r²SCAN run on SrZnIn2Sn (space group I4mm), (100) surface, 4.7 Å film finished: surface energy = 0.60 J/m2
HSE06 run on InAl4P2As3 (space group Cm), (010) surface, 8.0 Å film finished: surface energy = 0.79 J/m2
HSE06 run on orthorhombic Hf2TiMoN2 (space group #38), (010) surface, 14.9 Å film (remark: doubtful: it includes the strain energy of another functional's geometry) finished: surface energy = 2.58 J/m2
r²SCAN run on tetragonal SrRhGa (space group #129), (101) surface, 7.5 Å film finished: surface energy = 1.01 J/m2
PBEsol run on Li3In2 (space group R-3m), (10-11) surface, 11.7 Å film finished: surface energy = 0.78 J/m2
r²SCAN run on cubic Cr2Al3 (space group #213), (110) surface, 9.1 Å film finished: surface energy = 2.35 J/m2
HSE06 run on orthorhombic ScNiP (space group #62), (001) surface, 10.5 Å film (remark: doubtful: it includes the strain energy of another functional's geometry) finished: surface energy = 2.16 J/m2
r²SCAN run on tetragonal FePt5Zn4 (space group #123), (110) surface, 7.9 Å film finished: surface energy = 1.89 J/m2
HSE06 run on rhombohedral Sr4HgPb2 (space group #166), (0001) surface, 9.2 Å film (remark: doubtful: it includes the strain energy of another functional's geometry) finished: surface energy = 0.35 J/m2
r²SCAN run on hexagonal TaRu5 (space group #189), (10-10) surface, 16.4 Å film finished: surface energy = 3.09 J/m2
PBEsol run on monoclinic Ti6C5O (space group #12), (010) surface, 13.6 Å film finished: surface energy = 4.25 J/m2
SOGGA run on tetragonal MoRh4Pt4 (space group #139), (100) surface, 8.2 Å film (remark: doubtful: it includes the strain energy of another functional's geometry) finished: surface energy = 2.93 J/m2
r²SCAN run on tetragonal RuZn3 (space group #139), (100) surface, 9.3 Å film finished: surface energy = 1.86 J/m2
MACE-MPA-0 (machine-learned potential) run on rhombohedral Ti7Co6 (space group #166), (10-11) surface, 8.3 Å film finished: surface energy = 2.33 J/m2
PET-OMat-S (machine-learned potential) run on cubic MgScZnIn (space group #216), (110) surface, 7.2 Å film finished: surface energy = 0.73 J/m2
r2SCAN+SOC run on hexagonal Mg3La3Pd2In (space group #189), (10-10) surface, 13.0 Å film (remark: doubtful: it includes the strain energy of another functional's geometry) finished: surface energy = 1.00 J/m2
r²SCAN run on orthorhombic AgCu6 (space group #71), (100) surface, 3.9 Å film finished: surface energy = 1.65 J/m2
HSE06 run on monoclinic Ca2GaGeAs (space group #11), (010) surface, 4.1 Å film (remark: doubtful: it includes the strain energy of another functional's geometry) finished: surface energy = 0.64 J/m2
r²SCAN run on tetragonal YAgCu (space group #107), (110) surface, 12.5 Å film finished: surface energy = 1.05 J/m2
PBEsol run on KAg2VO4 (space group I-42m), (100) surface, 5.8 Å film finished: surface energy = 0.33 J/m2
AM05 run on hexagonal ZrAuGa (space group #186), (11-20) surface, 6.5 Å film (remark: doubtful: it includes the strain energy of another functional's geometry) finished: surface energy = 1.94 J/m2
HISS run on tetragonal Co3Ni2Si5 (space group #123), (110) surface, 3.9 Å film (remark: doubtful: it includes the strain energy of another functional's geometry) finished: surface energy = 1.14 J/m2
PBEsol run on orthorhombic tungsten diphosphide, (100) surface, 4.7 Å film finished: surface energy = 2.62 J/m2
PBEsol run on Heusler TiCo2Sn (space group #225), (110) surface, 4.2 Å film finished: surface energy = 1.74 J/m2